## Ag<sub>3</sub>Au<sub>3</sub>Sb<sub>2</sub> (#160), 4 GPa
PBEsol results
lattice constant a: 4.702 Å
lattice constant c: 23.01 Å
density: 13.09 g/cm³
mean distance to the nearest neighbour: 2.859 Å
shortest distance from Ag to its first shell of neighbours: 2.833 Å
longest distance from Ag to its first shell of neighbours: 3.328 Å

## Zr2AgIn (P4mm)
PBE results
remark: doubtful: it includes the strain energy of another functional's geometry
formation energy: 0.00 eV/atom

## hcp rhenium, ε<sub>biax</sub> = +1% in the (11-20) plane
PET-OMat-S (machine-learned potential) results
energy relative to the unstrained cell: 5.160 meV/atom
mean in-plane stress, positive in tension: 5.424 GPa

## ReNb2WS8 (#25), -2% biaxial strain in the (001) plane
rev-vdW-DF2 results
density of states within about 0.4 eV of the Fermi level: 0.281 states/eV per atom
energy relative to the unstrained cell: 7.315 meV/atom
mean in-plane stress, positive in tension: -3.118 GPa